r²SCAN run on tetragonal zirconium sulfide (ZrS) (space group No. 129), Ti incorporated on the Zr sublattice, site fraction 1/16 finished: DOS within ~0.4 eV of E_F = 0.587 states/eV per atom
mBEEF run on tetragonal CsIF (space group No. 139), (110)-oriented surface, 9.3 Å thick finished: IP = 5.8 eV
r²SCAN run on tetragonal Ti2TaMn intermetallic (space group No. 123), Mo incorporated on the Ti sublattice, site fraction 1/16 finished: DOS within ~0.4 eV of E_F = 0.907 states/eV per atom
HSE06 run on triclinic palladium silver gallium fluoride (PdAg2GaF6) (space group No. 2), (110)-oriented surface, 6.5 Å thick (remark: doubtful: it includes the strain energy of another functional's geometry) finished: specific surface energy = 0.3 J/m^2